r²SCAN run on Ca2MgNi4Al3 in P-4m2 finished: D(E) averaged from about 0.2 eV below to about 0.2 eV above E_F = 0.550 states/eV per atom